DFT results

ZnCd7S4Se3Te (Pm) / PBEsol (remark: doubtful: it includes the strain energy of another functional's geometry) / energy of mixing from Cd8S4Se3Te and Zn8S4Se3Te in the Pm structure -2.765 meV/atom